crystal  space group  system  method  remark  result  experiment
α-cristobalite GeO2  P41212, #92  Sb substitutional on Ge (SbGe), 1 of 8 replaced  PBEsol  doubtful  substitution energy 2.47 eV  -
orthorhombic AlBN2  Pmc21, #26  neutral vacant N site (VN) (next to 2 Al and 2 B), 64 atoms per supercell, pure elements as reference  PBEsol  -  formation energy E_f 4.60 eV  -
trigonal GeSi2  P3m1, #156  neutral vacant Si site (VSi) (site 4 of 8), 48-atom simulation cell, Ge-rich chemical potentials  RPBE  doubtful  formation energy E_f 2.40 eV  -
2H-MoS2  P63/mmc  neutral Mo interstitial, 24-atom cell, S-rich  rev-vdW-DF2  -  formation energy E_f 5.38 eV  -
monoclinic InSe  C2/m, #12  nanosheet, thickness of 4 layers  PBE+D3  -  conduction-band effective mass 0.31 mₑ  -
orthorhombic MgSe3Zn2  Imm2, #44  (010) slab, 6.1-Å-thick slab  PBE  -  electron affinity (EA) 3.79 eV  -
rhombohedral Fe2S3  R-3c, #167  neutral vacant Fe site (VFe), supercell of 30 atoms  PBE  doubtful  mean radial displacement of the defect's first coordination shell (positive outward) 0.000 angstrom; maximum host-atom displacement 0.071 angstrom  -
orthorhombic AuLa  Cmcm, #63  (010) slab, 5.7-Å-thick slab  r2SCAN  doubtful: it includes the strain energy of another functional's geometry  surface formation energy 0.75 J m⁻²  -
trigonal Hg2S2SeZn  P3m1, #156  (11-20) slab, 6.2-Å-thick slab  HSE06+D4  -  electron affinity (EA) 4.25 eV  -
GeSiO4  P-421m  (100) surface, 8.7 Å film  PBEsol+D3(BJ)  -  ionization potential (IP) 8.36 eV  -
Nb2Cr2CN  P21/m  (010) surface, 6.1 Å film  PBEsol  -  surface formation energy 3.32 J m⁻²  -
tetragonal Ge2PbSi  P-4m2, #115  -  PET-OMat-S (machine-learned potential)  -  mean atomic volume 27.1 Å3/atom  -
B2 RuTi  Pm-3m, #221  (110) slab, 8.7-Å-thick slab  PET-OMAD-S (machine-learned potential)  -  surface formation energy 2.62 J m⁻²  -
rutile O2Sn  -  (100) slab, 4.8-Å-thick slab  HSE06@PBE  -  ionization potential (IP) 9.38 eV  O2Sn (P42/mnm): ionisation energy = 8.6 eV
trigonal AlGaNP  P3m1, #156  (11-20) slab, 5.2-Å-thick slab  HSE03  -  ionization potential (IP) 5.73 eV  -
orthorhombic ordered Sn0.5Ge0.5O2  P21212, #18  (010) slab, 7.7-Å-thick slab  PBE+D3(BJ)  -  electron affinity (EA) 6.03 eV  -
orthorhombic CW2  Pbcn, #60  -  PBEsol  -  formation energy from the elements -0.09 eV per atom  CW2 (P-3m1): formation enthalpy = -26.4 kJ/mol, or -0.0912 eV/atom (298 K)
rock-salt InN  -  neutral C interstitial (C_i), 32-atom simulation cell, In-rich chemical potentials  PBE  doubtful: it includes the strain energy of another functional's geometry  formation energy E_f 4.66 eV  -
trigonal AgGaO2  P3m1, #156  neutral vacant Ag site (VAg), 36 atoms per supercell, pure elements as reference  LDA  -  formation energy E_f 0.85 eV  -
rhombohedral ordered InSe0.5S0.5  R3m, #160  nanosheet, thickness of 2 layers  rVV10  -  directional harmonic mean hole mass ⟨1/m_h*⟩⁻¹ 2.635 mₑ  -
orthorhombic Co2Fe3Ni  Cmmm, #65  -  MEAM (force field)  doubtful: it relaxed to a cell whose proportions differ from the given one's by over 8%  wavenumber of the lowest-lying optical phonon at the Brillouin zone centre (negative if imaginary) 61.13 1/cm  -
Ru  -  (001) film, about 10 Å thick  LDA  -  WF 5.17 eV  -
trigonal Ge3Si8Sn  P3m1, #156  neutral vacant Si site (VSi) (site 6 of 8), 36 atoms per supercell, pure elements as reference  LDA  doubtful: it includes the strain energy of another functional's geometry  formation energy E_f 3.07 eV  -
Ti2Si3Ge  C2  (100) surface, 4.2 Å film  optB88-vdW  -  density of electronic states g(E) within roughly 0.2 eV on either side of the Fermi level 0.641 states/eV per atom  -